Calculated properties

Formula & Symmetry & Case & Theory & Remark & net magnetic moment of the simulation cell (spin only) [Bohr magnetons] & Highest spin magnetic moment among all atomic sites [Bohr magnetons] \\
\hline
KInP & C2/m & neutral In vacancy, 36-atom cell & r²SCAN+D4 & doubtful & 0.500 & 0.136 \\
M-type GdTaO₄ & - & substitutional lanthanum impurity at the tantalum site (LaTa), site fraction 1/4 & BEEF-vdW & - & 26 & 6.750 \\
Sr₃GeO & #74 & substitutional arsenic impurity at the germanium site (AsGe), site fraction 1/8 & r2SCAN & doubtful & 0.500 & 0.015 \\
Ga₄As₃Sb & #1 & substitutional iron impurity at the gallium site (FeGa) (site 8 of 8), site fraction 1/16 & r²SCAN+rVV10 & doubtful: the moment doesn't fit the electron count, so bands are partly filled on this k-mesh & 3.843 & 3.376 \\
Cd₃ZnSn₂O₈ & #6 & neutral tin monovacancy (VSn) (site 2 of 2), supercell of 28 atoms & HSE06 & - & 4 & 0.746 \\
Cd₂HgO₃ & #8 & neutral mercury monovacancy (VHg), supercell of 30 atoms & r2SCAN & doubtful: the moment doesn't fit the electron count, so bands are partly filled on this k-mesh & 1.886 & 0.264 \\
AgNCO & #148 & neutral carbon antisite on the nitrogen site (CN), supercell of 24 atoms & r2SCAN & - & 1 & 0.194 \\
Fr2NiCl6 & Fm-3m & neutral Cu interstitial, 36-atom cell & r²SCAN+rVV10 & doubtful & 1 & 0.892 \\